Simulation summary

We ran PBEsol on Fe2AlSi2 in P-3m1 and found that its bulk modulus is 192 GPa.

We ran HSE06+D3(BJ) on HfSnS2Se2 in Cm and found that its bulk modulus is 41 GPa.

When Y2PdNiAl4 in Amm2 is calculated with PET-OMat-S (machine-learned potential), the bulk modulus is 89 GPa.

When Na2Al2STeSe2 in C2 is calculated with PET-MAD-S 1.6 (machine-learned potential), the bulk modulus is 30 GPa.

When Pb2CdS3 in P-3m1 is calculated with LDA, the bulk modulus is 73 GPa.

We ran PET-OMAD-S (machine-learned potential) on LaZn4In in Cmmm and found that its bulk modulus is 72 GPa.

When CsRb2CeCl6 in R3 is calculated with PBEsol, the bulk modulus is 14 GPa.

We ran PET-MAD-S 1.6+D3(BJ) (machine-learned potential) on Li2CaMgBrCl5 in P1 and found that its bulk modulus is 33 GPa.

We ran SevenNet-0 (machine-learned potential) on Y4PdZn in P4/mmm and found that its bulk modulus is 55 GPa.

We ran PBEsol on BaNi2Si in R-3m and found that its bulk modulus is 78 GPa.

We ran PBEsol on Au4Ge4Bi3Sb in P3m1 and found that its bulk modulus is 66 GPa.

When TaMoN in P4/nmm is calculated with PBEsol, the bulk modulus is 329 GPa.

When Li2CuVS3Se in Cm is calculated with PBEsol, the bulk modulus is 18 GPa.

When Ta2NbPd6Al3 in Cmmm is calculated with PBEsol, the bulk modulus is 199 GPa.

We ran MACE-MPA-0 (machine-learned potential) on Mn4AlIn3 in I4/mmm and found that its bulk modulus is 84 GPa.

When Zn6In2N in Fm-3m is calculated with PET-OMat-S (machine-learned potential), the bulk modulus is 60 GPa.